{"formula": "Zn6S2Se3Te", "sg": "Cm", "case": "Br substituting for Se (site 2 of 3), 1 in 9", "xc": "HSE", "computed largest eigenvalue gap in the neighborhood of the Fermi level [eV]": 1.990, "computed energy separation between the highest filled and lowest empty states [eV]": 0.000}
{"formula": "trigonal CsRbTeF6", "sg": "P3", "xc": "HSE", "computed largest eigenvalue gap in the neighborhood of the Fermi level [eV]": 6.276, "computed energy separation between the highest filled and lowest empty states [eV]": 6.276}